Calculations on an H atom (neighbours Zn at 1.78 Å (which has 3 O), In at 1.97 Å (5 O), Zn at 1.97 Å (3 O); nearest O at 2.72 and 2.74 Å) at an O vacancy holding one H (charge +1; as H on metal; the missing O was bonded to 1 In and 3 Zn; nearest metals Zn at 1.9 Å, In at 1.9 Å, Zn at 2.0 Å, Zn at 3.1 Å and Zn at 3.2 Å) in low-density amorphous structure of InGaZnO4 at 4.75 grams per cubic centimetre with HSE06 on r2SCAN geometries (remark: such values missed their lab check, which had only other elements; a learned potential made the glass) yield a ²H QCC (C_Q) of -0.040 MHz and a η (EFG) of 0.80. With optB88-vdW//rev-vdW-DF2, we obtain for the reaction MoCp(CO)2(NO)* → MoCp(CO)(NO)* + CO* on Mo(110) precovered with 11.4 H per nm² (in-plane cell area 1.75 nm²) (remark: the same calculation in rev-vdW-DF2 missed its lab check on clean surfaces' barriers; the barrier may be too high, as the path starts above the reactants' lowest state) a transition-state energy relative to the gas-phase reactant of -3.97 eV and a change in apparent activation energy relative to the clean surface, both measured from the gas phase of 1.45 eV. With r2SCAN+rVV10, we obtain for the reaction Si-O + HF → Si-F + H-O of one molecule with one Si-O bond in SiO2 in a low-density amorphous state (at one Si–O–Si linkage of 160°, 1.63 Å breaking bond selected for a low-energy final state, target Si bonded to 4 O, leaving O to 2 Si) (remark: the glass is a bond-switching model) a zero-point correction ΔE_ZPE for the intact molecule adjacent to the bond before reaction (vs. isolated molecule and pristine glass) of 0.07 eV, a ΔZPE‡ relative to the separated gas molecule and glass host of -0.01 eV and a ΔE_ZPE for the reaction (starting from the free gas and the empty glass) of 0.12 eV. With rev-vdW-DF2//r2SCAN+rVV10, we obtain for the reaction OH(surface) + 1/2 Br2(g) → Br(surface) + 1/2 O2(g) + 1/2 H2(g) on hydroxylated monoclinic HfO2 (001) slab, 7.6 bridging OH per nm², 5.7 OH per nm² replaced by Br (surface area of 1.05 nm² per cell) (remark: not checked against measurements) an average reaction energy from zero to this coverage of 2.07 eV. Calculations on the reaction CH3C(O)2CHC(CH3)O* → acac* + O* on Ru(10-15) (acac: acetylacetonate) with RPBE//rev-vdW-DF2 yield a reaction barrier measured from the adsorbed reactant of 0.20 eV. Calculations on carbon in an interstitial position complexed with carbon in an interstitial position (C_i–C_i) in diamond cubic Si in Fd-3m (charge -1, spin 1/2, about Cs symmetry, nucleus: Si with 4 Si at 2.32 to 2.36 Å, 5.12 Å from the atom with the most spin, mean of 2 alike) with DD-PBE0 on HSE06 geometries yield a ∫(ρ↑ − ρ↓) dV over the atom's Voronoi cell of 0.016 electrons.